[detailed balance with unit sticking on r²SCAN+rVV10//rev-vdW-DF2] CO/Mo(321) (remark: the same calculation in rev-vdW-DF2 missed its lab check on binding energies): log10 of the desorption rate constant in s⁻¹ at 200 °C = -9.3, log10 of the desorption rate constant in s⁻¹ at 300 °C = -4.9, log10 of the desorption rate constant in s⁻¹ at 400 °C = -1.8
[ωB97M-V//PBE0-D3(BJ)] the gas-phase reaction Mo(CO)5(thf) → Mo(CO)5 + THF, thf: tetrahydrofuran (remark: this method missed its lab check): bond-breaking enthalpy at 298 K = 102.5 kJ mol⁻¹, reaction free energy at 298 K and 1 bar = 54 kJ mol⁻¹, reaction free energy at 500 K and 1 bar = 19 kJ mol⁻¹, reaction free energy at 700 K and 1 bar = -16 kJ mol⁻¹
[HSE06] m-hafnia, nearest-neighbor Ti(Hf)–Vac(O) pair, charge -1, spin 1/2, on the O site with 3 Hf at a mean 2.08 Å, about C1 symmetry, nucleus: Ti with 6 O at 2.04 to 2.41 Å, part of the defect and with the most spin: local spin population from Voronoi analysis = 1.056 electrons, spin-up minus spin-down s occupation in the atom's PAW sphere = 0.011 electrons, integrated p spin density inside the atomic PAW sphere = 0.010 electrons, d contribution to the site's PAW-sphere spin magnetisation = 0.955 electrons
[LAK on r²SCAN geometries] amorphous InGaZnO4 generated with a cooling rate of 3 K/ps, O atom (bonded to 2 In and 1 Ga; 3.20 Å from the defect) at interstitial H (charge -1; as H on metal; nearest metals In at 1.8 Å, Ga at 2.7 Å, Zn at 2.9 Å, Ga at 2.9 Å and In at 2.9 Å) (remark: such values missed their lab check; a learned potential made the glass; usually not the lowest form at this charge; includes a lasting rearrangement of the glass): ¹⁷O quadrupole coupling constant (C_Q) = 5.01 MHz
[rev-vdW-DF2] reaction Mo((CH3)3CN)(N(CH3)2)* → Mo((CH3)3CN)* + N(CH3)2* on Si-terminated Mo3Si(110) (remark: this method puts whole depositions too far uphill): reaction energy relative to isolated adsorbed species, without coadsorbate interactions = 0.32 eV
[rev-vdW-DF2//r²SCAN+rVV10] bare (100) face of TiN, reaction Ru(PhEt)(Et-chd) → Ru(PhEt)* + Et-chd* (Ru(PhEt)(Et-chd) = (1-ethyl-1,4-cyclohexadiene)(ethylbenzene)ruthenium) at a full inhibitor layer of butanal (bound by butanal → C4H7O* + ½ H2; 5.6 per nm²), less one molecule per cell,, in-plane cell area 1.78 nm² (remark: not checked against measurements; a structure isn't fully relaxed; from a constrained structure, not a true saddle): transition-state level, with the zero of energy at the separated reactants = 4.67 eV, surface reaction barrier starting from the adsorbed state = 5.25 eV, increase in TS energy caused by the inhibitor, relative to the uninhibited surface, each at its best site = 4.28 eV
[DD-PBE0 on HSE06 geometries] c-silicon, nearest-neighbor C(Si)–Zn(Si) pair, charge 0, spin 1, about C3v symmetry, nucleus: Si with 4 Si at 2.36 to 2.37 Å, 3.85 Å from the atom with the most spin, mean of 3 alike: local spin population from Voronoi analysis = 0.021 electrons
[scalar-relativistic LDA] Y–Pb pair (neutral atoms, isolated), lowest-energy state found, with respect to the isolated atoms (remark: not checked against measurements): interatomic potential energy U(r) at r = 0.35 Å = 10756.0 eV, interatomic potential energy U(r) at r = 0.4 Å = 7414.0 eV, interatomic potential energy U(r) at r = 0.45 Å = 5195.5 eV, interatomic potential energy U(r) at r = 0.5 Å = 3714.3 eV, interatomic potential energy U(r) at r = 0.6 Å = 2042.3 eV, interatomic potential energy U(r) at r = 0.7 Å = 1201.8 eV